Computed values

compound, space group, functional, remark, magnetic moment per atom [μ_B/atom]
Mg2ZnS3, Cmc21, HSE06, -, 0.00
Ag4Se5S, Pmmn, r²SCAN, -, 0.00
Ti3Ta2C4, P-3m1, r²SCAN, -, 0.00
CdAlBiTe, R3m, r²SCANh, -, 0.00
Fe7GaAl4, P-3m1, r²SCAN, -, 1.39
Ba3CdTa2O9, P-3m1, r²SCAN, -, 0.00
Ti10O13, C2/m, r²SCAN, -, 0.00
RaYInO4, Pca21, HSE06, -, 0.00
Ba2VBr6, P21/c, r²SCAN+rVV10, the magnetic order is undecided, 0.00
Ag2CdSiTe4, I-4, r²SCAN+rVV10, -, 0.00
Gd2Ni2Pb, Cmmm, r²SCAN, -, 0.00
Mn3C, Pnma, r²SCAN, the magnetic order is undecided, 0.67
BiRhSe, P213, r²SCAN, -, 0.00
Lu3MgC, Pm-3m, r²SCAN, -, 0.19
Mo2Ga5, P4/mbm, r²SCAN, -, 0.00
La3NTe3, Pnma, HSE06, -, 0.00
LiNbO3-type FeScO3, -, r²SCAN+U, -, 0.00
Sr3Sn5, Cmcm, r²SCAN, -, 0.00
Ba5Al5Pb, P-6m2, r²SCAN, -, 0.00
Th3Al4, Immm, r²SCAN, the magnetic order is undecided, 0.16
TmGaO3, Pnma, r²SCAN, 4f moments left out, 0.00
Hg3BeSe4, P-43m, r²SCAN+rVV10, -, 0.00
AgCuSe2, P21/c, r²SCAN+rVV10, -, 0.00
Te3Se, C2/m, r²SCAN+rVV10, -, 0.00